Calculated properties

AgAlO2 [Pna2_1] by r2SCAN+D3(BJ) → ⟨ε∞⟩ 3.867, directionally averaged long-wavelength refractive index 1.966
RbNaZn2Sb2 [P-3m1] by DFT-PBEsol (remark: doubtful) → ⟨ε∞⟩ 15.55, orientation-averaged phonon thermal conductivity at room temperature 1.541 W m⁻¹ K⁻¹, 300 K lattice thermal conductivity (LTC) transverse to the c axis 2.100 W m⁻¹ K⁻¹, c-axis phonon thermal conductivity κph at room temperature 0.424 W m⁻¹ K⁻¹, average κL at room temperature (isotopically pure) 1.554 W m⁻¹ K⁻¹, directionally averaged long-wavelength refractive index 3.943
Tl2HSCl [P4mm] by DFT-PBEsol (remark: doubtful) → ⟨ε∞⟩ 6.718
wurtzite MgTe, -3% uniaxial strain along [11-20], other dimensions held by HLE16 → ⟨ε∞⟩ 4.328, directionally averaged long-wavelength refractive index 2.080
Cs5CuO2Te [P4/mmm], at 1 GPa by DFT-PBEsol (remark: doubtful) → ⟨ε∞⟩ 3.975, directionally averaged long-wavelength refractive index 1.994
Sr2AsCl [R-3m], +3% biaxial strain in the (0001) plane, other dimensions held by DFT (LDA) (remark: doubtful) → ⟨ε∞⟩ 6.186, directionally averaged long-wavelength refractive index 2.487
La2PoS2 [C2/m] by DFT-PBEsol → ⟨ε∞⟩ 8.280, directionally averaged long-wavelength refractive index 2.877
coesite (SiO2) [C2/c], +1% biaxial strain in the (010) plane, other dimensions held by r2SCAN+D4 → ⟨ε∞⟩ 2.524, directionally averaged long-wavelength refractive index 1.589 [experiment: unstrained SiO2 (coesite, C2/c): refractive index 1.6 (at 589 nm); unstrained SiO2 (α-quartz, P3121): electronic permittivity 2.4]
ordered Mg0.4Cd0.2Zn0.4Se [R3m], +1% biaxial strain in the (0001) plane by DFT-PBEsol (remark: doubtful) → ⟨ε∞⟩ 6.398, directionally averaged long-wavelength refractive index 2.530
Na2TlInBr4 [P2/m] by N12 → ⟨ε∞⟩ 3.828, directionally averaged long-wavelength refractive index 1.957
K2HgBr4 [C2/m] by SOGGA → ⟨ε∞⟩ 3.654, directionally averaged long-wavelength refractive index 1.911
Al3P2Sb [Imm2] by GAM (remark: doubtful) → ⟨ε∞⟩ 8.850, directionally averaged long-wavelength refractive index 2.975
ordered Cs0.5K0.25Rb0.25CaSb [I4mm] by DFT (r2SCAN) → ⟨ε∞⟩ 5.504, directionally averaged long-wavelength refractive index 2.346
ordered AuAlSe1.5Te0.5 [C2] by DFT (r2SCAN) → ⟨ε∞⟩ 8.072, directionally averaged long-wavelength refractive index 2.841
CsFrI6KLa [F-43m] by r2SCAN+D3(BJ) → ⟨ε∞⟩ 3.058, directionally averaged long-wavelength refractive index 1.749, Δn (ne − no) 0.000
zinc-blende SeZn, -3% uniaxial strain along [001] by DFT-PBEsol (remark: doubtful) → ⟨ε∞⟩ 7.440, directionally averaged long-wavelength refractive index 2.728 [experiment: unstrained SeZn (F-43m): refractive index 2.42 (mid-infrared); unstrained SeZn (cubic, F-43m): electronic permittivity 5.9]
AlInSi2O7 [C2] by AM05 → ⟨ε∞⟩ 3.310, directionally averaged long-wavelength refractive index 1.819
Cd2HgS6Zn3 [P3m1], -1% biaxial strain in the (10-10) plane by DFT (r2SCAN) (remark: doubtful) → ⟨ε∞⟩ 5.933, directionally averaged long-wavelength refractive index 2.436
Cl6Cs2RbRh [Fm-3m], +1.5% shear strain between [110] and [001] by DFT (r2SCAN) → ⟨ε∞⟩ 2.916, directionally averaged long-wavelength refractive index 1.708
Ba4Tl3InBiAs3 [Cm] by DFT-PBEsol (remark: doubtful) → ⟨ε∞⟩ 14.87, directionally averaged long-wavelength refractive index 3.857
Be3Hg2Se3Te2 [Cm] by DFT (r2SCAN) (remark: doubtful) → ⟨ε∞⟩ 8.252, directionally averaged long-wavelength refractive index 2.873
CdMg2Te6Zn3 [P3m1], +0.8% biaxial strain in the (0001) plane by DFT-PBEsol (remark: doubtful) → ⟨ε∞⟩ 7.795, directionally averaged long-wavelength refractive index 2.792
LiCu2VSeS3 [Cm] by DFT-PBEsol (remark: doubtful) → ⟨ε∞⟩ 5.990, directionally averaged long-wavelength refractive index 2.447
BaCa2Ta2O8 [R3m] by r2SCAN+D3(BJ) → ⟨ε∞⟩ 3.436, directionally averaged long-wavelength refractive index 1.854, Δn (ne − no) 0.056
F3LiNa2O3W [R3] by r2SCAN+D3(BJ) → ⟨ε∞⟩ 2.498, directionally averaged long-wavelength refractive index 1.580, Δn (ne − no) -0.106
O6SeTe [R-3], 1 + 1 superlattice by DFT-PBEsol (remark: doubtful) → ⟨ε∞⟩ 6.462, orientation-averaged phonon thermal conductivity at room temperature 42.16 W m⁻¹ K⁻¹, 300 K lattice thermal conductivity (LTC) transverse to the c axis 36.81 W m⁻¹ K⁻¹, c-axis phonon thermal conductivity κph at room temperature 52.85 W m⁻¹ K⁻¹, average κL at room temperature (isotopically pure) 43.25 W m⁻¹ K⁻¹, directionally averaged long-wavelength refractive index 2.542
Cs2I6Po [I4/m], +1.5% biaxial strain in the (001) plane by DFT (r2SCAN) → ⟨ε∞⟩ 4.408, directionally averaged long-wavelength refractive index 2.100, Δn (ne − no) 0.009
LaLi2Te4Y [P2/m] by DFT (r2SCAN) → ⟨ε∞⟩ 7.251, directionally averaged long-wavelength refractive index 2.693
FrKF2 [R-3m] by DFT (LDA) → ⟨ε∞⟩ 2.395, directionally averaged long-wavelength refractive index 1.548, Δn (ne − no) -0.034
SrCaW2O8 [I-4] by DFT (LDA) → ⟨ε∞⟩ 3.720, directionally averaged long-wavelength refractive index 1.929, Δn (ne − no) 0.013
F6HfMg [Fm-3m] by DFT (LDA) → ⟨ε∞⟩ 2.000, directionally averaged long-wavelength refractive index 1.414, Δn (ne − no) 0.000
ordered Rb0.5K0.5NaSe0.5S0.5 [Imm2] by r2SCAN+D4 → ⟨ε∞⟩ 3.410, directionally averaged long-wavelength refractive index 1.847